{"formula": "népouite (nickel silicate hydroxide)", "sg": "#157", "xc": "r²SCAN+rVV10", "ρ [g/cm³]": 3.65, "decomposition energy ΔE_d (compound minus competing phases) [meV per atom]": -24, "cohesive energy of the solid [eV/atom]": 5.11}